DFT results

crystal & space group & theory & remark & result \\
\hline
Eu₂ScP₂Cl & P3̄m1, no. 164 & r2SCAN meta-GGA & - & volume per atom 23.9 Å^3/atom \\
VMnNi₂Sb₂ & I4̄2d, no. 122 & r2SCAN meta-GGA & - & largest atom-resolved magnetic moment 3.97 Bohr magnetons; saturation magnetisation μ_0M_s 0.69 T; absolute value of the spin polarization at EF 98 %; lowest energy among non-FM spin configurations, referenced to FM 56 meV per magnetic atom \\
SrReO₃ & Imma, no. 74 & BEEF-vdW & - & largest atom-resolved magnetic moment 1.14 Bohr magnetons; saturation magnetisation μ_0M_s 0.00 T; lowest energy among non-FM spin configurations, referenced to FM -290 meV per magnetic atom \\
LiMn₂F₇ & C2/c, no. 15 & r²SCAN+U & the magnetic order is undecided & magnetization M 0.80 Bohr magnetons per atom \\